DFT results

## Sr5Ag2Au (space group I4/mcm)
r2SCAN results
reflectance at 450 nm: 57 %
reflectance at 550 nm: 64 %
reflectance at 633 nm: 69 %
reflectance at 650 nm: 70 %

## Sr2Pt3Ga4Sn (space group #115)
r2SCAN results
reflectance at 450 nm: 51 %
reflectance at 550 nm: 65 %
reflectance at 633 nm: 63 %
reflectance at 650 nm: 61 %

## YAg2Ga2 (space group #129)
r2SCAN results
reflectance at 450 nm: 47 %
reflectance at 550 nm: 54 %
reflectance at 633 nm: 61 %
reflectance at 650 nm: 62 %

## Ba2Pd4InGe3 (space group P-4m2)
r2SCAN results
reflectance at 450 nm: 40 %
reflectance at 550 nm: 66 %
reflectance at 633 nm: 66 %
reflectance at 650 nm: 66 %

## BaPtAgIn (space group R3m)
r2SCAN results
reflectance at 450 nm: 40 %
reflectance at 550 nm: 51 %
reflectance at 633 nm: 57 %
reflectance at 650 nm: 59 %

## RuRhAlSi (space group #216)
r2SCAN results
reflectance at 450 nm: 43 %
reflectance at 550 nm: 42 %
reflectance at 633 nm: 44 %
reflectance at 650 nm: 45 %

## CrMnRhGa (space group #216)
r2SCAN results
reflectance at 450 nm: 39 %
reflectance at 550 nm: 47 %
reflectance at 633 nm: 51 %
reflectance at 650 nm: 51 %

## Sc3PtGa3Ge2 (space group P-62m)
r2SCAN results
reflectance at 450 nm: 55 %
reflectance at 550 nm: 53 %
reflectance at 633 nm: 51 %
reflectance at 650 nm: 50 %